Simulation summary

When Ir₆PtNi [P4/nmm] is calculated with SevenNet-0 (machine-learned potential) (remark: without LO-TO splitting), the highest Γ-point phonon frequency is 186 cm⁻¹.
When CuZrF₆ (copper(II) hexafluorozirconate) [I4/m] is calculated with rev-vdW-DF2 (remark: without LO-TO splitting), the highest Γ-point phonon frequency is 633 cm⁻¹.
When In₂AlCu₃Ir₆ [C2/m] is calculated with PET-OMat-S (machine-learned potential) (remark: without LO-TO splitting), the highest Γ-point phonon frequency is 329 cm⁻¹.
When LaCaPTe [R3m] is calculated with GGA-PBEsol (remark: without LO-TO splitting), the highest Γ-point phonon frequency is 235 cm⁻¹.
We ran PET-MAD-S 1.6 (machine-learned potential) on Ti2SnN [P63/mmc] (remark: without LO-TO splitting) and found that its highest Γ-point phonon frequency is 508 cm⁻¹.
When Ga₂CuNiZn₄ [P4/mmm] is calculated with HSE06 hybrid DFT (remark: without LO-TO splitting), the highest Γ-point phonon frequency is 219 cm⁻¹.
We ran PET-OMat-S (machine-learned potential) on InCoMn [I4mm] (remark: without LO-TO splitting) and found that its highest Γ-point phonon frequency is 232 cm⁻¹.
We ran GGA-PBEsol on AuIn2BiSe2 [I-4m2] (remark: without LO-TO splitting) and found that its highest Γ-point phonon frequency is 183 cm⁻¹.
We ran SevenNet-l3i5 (machine-learned potential) on Al₃CrZr₃Si₂ [P6̄2m] (remark: without LO-TO splitting) and found that its highest Γ-point phonon frequency is 360 cm⁻¹.
We ran PET-OMat-S (machine-learned potential) on Hg₆S₅Se [P31m] (remark: without LO-TO splitting) and found that its highest Γ-point phonon frequency is 258 cm⁻¹.
We ran SevenNet-0 (machine-learned potential) on NbRu2Ni [P4/mmm] (remark: without LO-TO splitting) and found that its highest Γ-point phonon frequency is 214 cm⁻¹.
When C₆Al₂Cl₁₀N₂Se₄ [P1̄] is calculated with PET-MAD-S 1.6+D3(BJ) (machine-learned potential) (remark: without LO-TO splitting), the highest Γ-point phonon frequency is 1386 cm⁻¹.
We ran GGA-PBEsol on Pt4Au2Ag3 [C2/m] (remark: without LO-TO splitting) and found that its highest Γ-point phonon frequency is 183 cm⁻¹.
We ran r2SCAN meta-GGA on CuNi₂Se₆ [C2/m] (remark: doubtful: it relaxed to a cell whose proportions differ from the given one's by over 8%; without LO-TO splitting) and found that its highest Γ-point phonon frequency is 273 cm⁻¹.
When MoPtO₄ [P2/c] is calculated with PET-OMat-S (machine-learned potential) (remark: without LO-TO splitting), the highest Γ-point phonon frequency is 620 cm⁻¹.
When CH₄ (methane) [I4̄3m] (pressurized to 1.5 GPa) is calculated with HSE06+D3 (remark: without LO-TO splitting), the highest Γ-point phonon frequency is 3188 cm⁻¹.
We ran GGA-PBEsol on HgBaNaSb [F4̄3m] (remark: without LO-TO splitting) and found that its highest Γ-point phonon frequency is 125 cm⁻¹.
We ran GGA-PBEsol on Ga₂K₂As₃ [P2₁/c] ([100] axis strained uniaxially by +0.75%) (remark: without LO-TO splitting) and found that its highest Γ-point phonon frequency is 251 cm⁻¹.
We ran SevenNet-l3i5 (machine-learned potential) on HfAg₂SO₆ [R3] (remark: without LO-TO splitting) and found that its highest Γ-point phonon frequency is 720 cm⁻¹.
We ran PET-OMat-S (machine-learned potential) on VZrHf₂O₈ [P4̄2m] (remark: without LO-TO splitting) and found that its highest Γ-point phonon frequency is 680 cm⁻¹.
We ran MACE-MPA-0 (machine-learned potential) on Ni₆MnZr [P4/mmm] (remark: without LO-TO splitting) and found that its highest Γ-point phonon frequency is 257 cm⁻¹.
We ran PET-MAD-S 1.6 (machine-learned potential) on ordered CaZr₀.₅Ti₀.₅N₂ [P4mm] (remark: without LO-TO splitting) and found that its highest Γ-point phonon frequency is 800 cm⁻¹.
When La2Se2HF [P-6m2] is calculated with BLYP (remark: without LO-TO splitting), the highest Γ-point phonon frequency is 827 cm⁻¹.
When Zn₃Ru₃Sc₆BC₂ [C2/m] is calculated with PET-OMat-S (machine-learned potential) (remark: without LO-TO splitting), the highest Γ-point phonon frequency is 825 cm⁻¹.